Simulation summary

Al3Se4 (R-3m) by r2SCAN+rVV10 → shear modulus G 23 GPa, elastic modulus 59 GPa
Al2TeO6 (Pbcn) by DFT-r2SCAN → shear modulus G 144 GPa, elastic modulus 358 GPa
PtSnSe3 (Pnma) by r2SCAN+rVV10 → average volume per atom 23.4 Å³ per atom
Mg2SeS (R3m), temperature: 300 by Boltzmann equation in r2SCAN → avg. lattice thermal conductivity (LTC) at 300 K with the r2SCAN meta-GGA 20.3 W/(m·K), lowest directional κL at 300 K (r2SCAN, phonon BTE) 15.39 W/(m·K), κL,max/κL,min at 300 K (r2SCAN, BTE) 1.48, ⟨Γ/ω⟩ (phonon BTE, r2SCAN, 300 K) 0.71 %, ratio of coherence conductivity κc to total lattice thermal conductivity κL at 300 K (BTE with the r2SCAN functional) 0.41 %
Sc4CO3 (R-3m) by DFT-r2SCAN → net magnetic moment μ 0.00 μ_B/atom
Na4Mg2CrSiO8 (P1) by r2SCAN+U → mass per unit volume 2.78 g/cm³, E_hull (compound itself excluded from the hull) 49 meV atom⁻¹
triberyllium diphosphide (Be3P2) (P213), carriers: electrons by PBEsol, with the gap widened to HSE06's → high-frequency dielectric constant with the band gap corrected to the HSE06 value 10.6, static relative permittivity εr with the bandgap opened to match HSE06 17.5
irarsite (IrAsS) (P213), temperature: 300 by Boltzmann equation in r2SCAN+rVV10 → average lattice thermal conductivity at 300 K (r2SCAN+rVV10) 39.2 W/(m·K), lowest directional κL at 300 K (r2SCAN, phonon BTE) 39.17 W/(m·K), κL,max/κL,min at 300 K (r2SCAN, BTE) 1.00, ⟨Γ/ω⟩ (phonon BTE, r2SCAN, 300 K) 0.19 %, ratio of coherence conductivity κc to total lattice thermal conductivity κL at 300 K (BTE with the r2SCAN functional) 0.16 %
CuCrSnS3 (Pnma) by r2SCAN+rVV10 → average volume per atom 18.7 Å³ per atom
V2Mo2O11 (R-3m) by r2SCAN+U → net magnetic moment μ 0.00 μ_B/atom
Sr3BiN (Pm-3m), temperature: 900, bands: hse06, carriers: holes, doping: 19 by perturbation theory (r2SCAN) → ε_inf specified in the AMSET settings 9.3
InNbO3 (R-3) by DFT-HSE06 → calculated direct band gap 1.67 eV